Within r²SCAN+rVV10, the etch step (*Si)SiCl3 + H2O(g) → *SiH + SiCl3(OH)(g) (H2O breaking the last Si-Si back bond) on H-Si(111) surface with each top Si atom singly terminated (cell area 1.15 nm²) (remark: its k-points omit Γ, so the gap may be too wide) is found to have a lowest unoccupied eigenvalue of the reacted slab, referenced to the vacuum level, with no gas-phase products present of -3.62 eV.